Simulation summary

With GW (G0W0 from r2SCAN), we obtain for ThZr(CN$_2$)N$_2$ in No. 160 (start: r²SCAN) a computed E$_{gap}$ of 2.7 eV.

Calculations on Na$_2$SrHgSb$_2$ in No. 31 with HSE06 yield a computed E$_{gap}$ of 0.6 eV.

Calculations on Rb2Po2O5 in Pba2 with PBE0 yield a computed E$_{gap}$ of 3.3 eV.

Calculations on Na$_2$HgS$_2$ in No. 14 with r2SCAN+rVV10 yield a computed E$_{gap}$ of 2.5 eV.

Calculations on calcium metatantalate in No. 147 with DD-r2SCANH with spin-orbit coupling yield a computed E$_{gap}$ of 7.0 eV. As measured, CaTa2O6 (phase not stated) has a band gap of 4.0 eV.

With r2SCAN+rVV10, we obtain for CsAlAs2O7 in P21/c a computed E$_{gap}$ of 4.2 eV.

With GW (G0W0 from r2SCAN), we obtain for Cd$_7$Te$_6$I$_2$ in No. 115 (start: r²SCAN) a computed E$_{gap}$ of 2.1 eV.

Calculations on rock-salt germanium(II) selenide with HSE06 yield a computed E$_{gap}$ of 0.1 eV. In the lab, GeSe (orthorhombic, Pnma) shows a band gap of 1.1 eV (indirect).

Calculations on CaAs in No. 225 with r2SCAN yield a computed E$_{gap}$ of 0.0 eV.

Calculations on lithium hydride in No. 187 with HSE06 yield a computed E$_{gap}$ of 2.7 eV.

Calculations on Rb$_2$AgAsCl$_6$ in No. 225 with an optimally tuned hybrid with spin-orbit coupling yield a computed E$_{gap}$ of 2.9 eV.

With HSE06, we obtain for LiBa4Ta3O12 in R3m a computed E$_{gap}$ of 4.8 eV.

With G0W0 with spin-orbit coupling, we obtain for KNbS$_2$ in No. 194 a computed E$_{gap}$ of 1.4 eV.

With HSE06, we obtain for Th$_2$AsON in No. 156 a computed E$_{gap}$ of 1.5 eV.

Calculations on caesium hexafluoroaluminate in No. 225 with HSE06 yield a computed E$_{gap}$ of 8.4 eV.

With HSE06, we obtain for TlCaI3 in Cmcm a computed E$_{gap}$ of 4.1 eV.

Calculations on Ga$_2$AsSeBr in No. 31 with HSE06 yield a computed E$_{gap}$ of 2.1 eV.

With HSE06, we obtain for P$_5$S in No. 6 a computed E$_{gap}$ of 1.1 eV.

Calculations on aluminum orthoarsenate in No. 82 with HSE06 yield a computed E$_{gap}$ of 6.6 eV.

Calculations on CuCdAsSe$_4$ in No. 82 with r2SCAN+rVV10 yield a computed E$_{gap}$ of 0.5 eV.

With HSE06, we obtain for Ca$_2$PI in No. 166 a computed E$_{gap}$ of 2.4 eV.

Calculations on Hf4SbTe3 in P-6m2 with rev-vdW-DF2 yield a computed E$_{gap}$ of 0.0 eV.

With r2SCAN, we obtain for Na2SnI4 in Fmmm a computed E$_{gap}$ of 2.1 eV.

Calculations on body-centered orthorhombic beryllium dihydride with HSE06 yield a computed E$_{gap}$ of 6.7 eV.

With HSE06, we obtain for CsBa3SnBi in R3m a computed E$_{gap}$ of 0.7 eV.

Calculations on gallium(I) tetrachloroaluminate in No. 121 with r2SCAN+D4 yield a computed E$_{gap}$ of 4.4 eV.

Calculations on Ag2AlBS4 in P2221 with HSE06 yield a computed E$_{gap}$ of 3.1 eV.

With r2SCAN, we obtain for TlSbSiO$_6$ in No. 163 a computed E$_{gap}$ of 1.6 eV.

With PBE, we obtain for Zr$_2$Be in No. 139 a computed E$_{gap}$ of 0.0 eV.

Calculations on KSn(SO$_4$)F in No. 2 with HSE06 yield a computed E$_{gap}$ of 4.8 eV.

Calculations on CdHf$_2$N$_3$ in No. 166 with r2SCAN+rVV10 yield a computed E$_{gap}$ of 0.0 eV.

Calculations on Ruddlesden-Popper Ba$_2$ZrS$_4$ with HSE06 yield a computed E$_{gap}$ of 1.4 eV.